Simulation summary

[r2SCAN+rVV10] triclinic MgWMo₂Se₆ (P1̄) (remark: the magnetic order is undecided): magnetization M = 0.02 μ_B/atom
[r²SCAN] orthorhombic V₂RuGe₆ (C222): magnetization M = 0.00 μ_B/atom
[r²SCAN] tetragonal Ta₂IrSi (P4₂/n): magnetization M = 0.00 μ_B/atom
[r²SCAN] Ni2TaGa (Fm-3m): magnetization M = 0.00 μ_B/atom
[r²SCAN] orthorhombic RbBaFe₃O₆ (C222₁): magnetization M = 0.00 μ_B/atom
[r²SCAN] monoclinic Sc₃NbN₄ (P2/c): magnetization M = 0.00 μ_B/atom
[r2SCAN+rVV10] orthorhombic CoGeNS₂ (Pmn2₁): magnetization M = 0.00 μ_B/atom
[r²SCAN] triclinic Ti₂GeO₂ (P1) (remark: the magnetic order is undecided): magnetization M = 0.01 μ_B/atom
[r²SCAN] monoclinic FePd₃Si₂ (P2₁/m) (remark: the magnetic order is undecided): magnetization M = 0.00 μ_B/atom
[r2SCAN+rVV10] monoclinic YSbSe₄ (C2/m): magnetization M = 0.00 μ_B/atom
[r2SCAN+rVV10] monoclinic Ge₅Se₄S (C2/m): magnetization M = 0.00 μ_B/atom
[r2SCAN+rVV10] hexagonal Pt₂Ga₂Te₅ (P6₃/mmc): magnetization M = 0.00 μ_B/atom
[r²SCAN] tetragonal Sr₂TiVN₄ (P4mm): magnetization M = 0.00 μ_B/atom
[r2SCAN+U] CoMnF6 (P-1): magnetization M = 0.33 μ_B/atom
[r²SCAN] orthorhombic MgV₂O₅ (Cmcm): magnetization M = 0.00 μ_B/atom
[r2SCAN+U+rVV10] trigonal PbMnZrO₅ (P3) (remark: the magnetic order is undecided): magnetization M = 0.38 μ_B/atom
[r²SCAN] monoclinic Ru₂Cu₃ (P2/m): magnetization M = 0.00 μ_B/atom
[r2SCAN+rVV10] monoclinic CoSiTe₄ (C2/c): magnetization M = 0.00 μ_B/atom
[r2SCAN+U] γ-Ti₃O₅ (remark: the magnetic order is undecided): magnetization M = 0.25 μ_B/atom
[r2SCAN+rVV10] Au2(O2)F6 (P-1): magnetization M = 0.00 μ_B/atom
[r²SCAN] tetragonal Ti₄Ni₄Si₇ (I4/mmm): magnetization M = 0.00 μ_B/atom
[r2SCAN+U+rVV10] monoclinic BiCrGeO₅ (P2₁/c) (remark: the magnetic order is undecided): magnetization M = 0.38 μ_B/atom
[r²SCAN] tetragonal KTcAs (P4/nmm): magnetization M = 0.28 μ_B/atom
[r2SCANh] BIBO (BiB₃O₆): magnetization M = 0.00 μ_B/atom
[r²SCAN] rock-salt ScN (Fm3̄m): magnetization M = 0.00 μ_B/atom
[r²SCAN] monoclinic ScRuMoO₆ (Pc): magnetization M = 0.00 μ_B/atom
[r2SCAN+U+rVV10] monoclinic BiCoMn₂O₆ (P2₁/c) (remark: the magnetic order is undecided): magnetization M = 0.00 μ_B/atom
[r²SCAN] CaMnHf2Se6 (P312): magnetization M = 0.00 μ_B/atom
[r²SCAN] cubic La₂₀Mn₈AgC₁₂Sb₇ (Fm3̄m) (remark: the magnetic order is undecided): magnetization M = 0.00 μ_B/atom
[r2SCAN+rVV10] monoclinic MgZnBeS₃ (P2₁): magnetization M = 0.00 μ_B/atom
[r²SCAN] BSe2 (Pnma): magnetization M = 0.00 μ_B/atom
[r²SCAN] In4Os3TcO14 (R-3m): magnetization M = 0.05 μ_B/atom